Computed values

According to DFT (PBEsol), Ti substituting for Ge in Fe3Ge in Pm-3m (1 in 8) (remark: doubtful) has a DOS within ~0.4 eV of E_F of 0.882 states/eV per atom, a near-E_F spin polarization of -46.81 %, a total spin moment m_s of the cell of 49.32 μB and a largest atomic spin magnetic moment of 2.170 μB. According to r2SCAN meta-GGA, a neutral Te-on-S antisite in In2GeSTe2 in P3m1 (24-atom cell) has a DOS within ~0.4 eV of E_F of 0.325 states/eV per atom. According to r2SCAN+D3(BJ), a Se substitutional on Ru in pyrite-type ruthenium dioxide (25% Se doping) has a DOS within ~0.4 eV of E_F of 0.570 states/eV per atom. At the r2SCAN+SOC level, Rh5Sn3 in Cmmm shows a DOS within ~0.4 eV of E_F of 0.507 states/eV per atom. At the HSE06 hybrid DFT level, TiNb2C2 in C2/c shows a DOS within ~0.4 eV of E_F of 0.397 states/eV per atom. According to r2SCAN meta-GGA, a Zr substitutional on Ti in HfGa2-type TiAl2 (1 of 8 replaced) has a DOS within ~0.4 eV of E_F of 0.407 states/eV per atom. At the DFT-LDA level, a Cd substitutional on Ag in Ba2AgZn3 in Fmmm (1 of 4 replaced) shows a DOS within ~0.4 eV of E_F of 0.642 states/eV per atom. At the DFT (PBEsol) level, Ta substituting for Ti in Ti4O5 in I4/m (25% Ta) shows a DOS within ~0.4 eV of E_F of 0.434 states/eV per atom. At the DFT (PBEsol) level, a Rb substitutional on Ba in Ba2MnO4 in I4/mmm (1 of 10 replaced) (remark: not the ground state) shows a DOS within ~0.4 eV of E_F of 0.325 states/eV per atom, a near-E_F spin polarization of 90.52 %, a total spin moment m_s of the cell of 14 μB and a largest atomic spin magnetic moment of 2.317 μB. At the TM level, Mn substituting for Ni in MgNi2 in Fd-3m (1 in 16) shows a DOS within ~0.4 eV of E_F of 0.860 states/eV per atom, a near-E_F spin polarization of 1.00 % and a largest atomic spin magnetic moment of 3.002 μB. According to DFT (PBEsol), a W substitutional on Mo (4-fold site) in MoRuCoSi3 in R3m (1 of 6 replaced) has a DOS within ~0.4 eV of E_F of 0.368 states/eV per atom. According to HSE06 hybrid DFT, a Pd substitutional on Al in B8 aluminum phosphide (1 of 24 replaced) has a DOS within ~0.4 eV of E_F of 0.098 states/eV per atom. According to PBEsol+D3(BJ), lautite (CuAsS) has a DOS within ~0.4 eV of E_F of 0.101 states/eV per atom. According to BLYP, Na2PdNiO4 in P2/m has a DOS within ~0.4 eV of E_F of 0.322 states/eV per atom, a near-E_F spin polarization of 29.44 % and a largest atomic spin magnetic moment of 1.457 μB. At the MS-B86bl level, a Hf substitutional on vanadium in NiV2Se6 in C2/m (1 of 6 replaced) shows a DOS within ~0.4 eV of E_F of 0.324 states/eV per atom. At the HSE06 hybrid DFT level, a neutral Ni vacancy in CaNi2SiAs in I4mm (25 atoms per supercell) shows a DOS within ~0.4 eV of E_F of 0.412 states/eV per atom.